Calculated properties

Y2ZnIn [P4/mmm], (110) surface, 10.1 Å film; r2SCAN; work function φ 3.71 eV
Ta2CN [Cmc21], (110) surface, 12.4 Å film; PBEsol; work function φ 3.11 eV
Cs2RuCl6 [Fm-3m], (110) surface, 7.2 Å film; AM05; work function φ 5.36 eV
La5Ag4Al [P4/mmm], (101) surface, 11.0 Å film; HSE06; work function φ 3.02 eV
VW3 [Fm-3m], (110) surface, 4.4 Å film; WC; work function φ 4.76 eV
TiCoNi2Al2 [Cmmm], (010) surface, 12.4 Å film; HISS; work function φ 5.05 eV
ZrPd2Au [I4/mmm], (100) surface, 6.0 Å film; r2SCAN; work function φ 4.27 eV
Sr2Ag3In6 [P-62m], (10-10) surface, 14.6 Å film; r2SCAN; work function φ 3.37 eV
LaYAu4, thin film exposing the (101) face, about 10 Å thick, with Ag for the outermost Au; HSE06; work function φ 3.91 eV
Cr3Si4 [I4/mmm], (110) surface, 6.4 Å film; PBEsol; work function φ 4.60 eV
BaScP [P4/nmm], (101) surface, 7.8 Å film; r2SCAN; work function φ 2.32 eV
CaMg5Cu2 [Immm], (010) surface, 12.3 Å film; PBEsol; work function φ 3.39 eV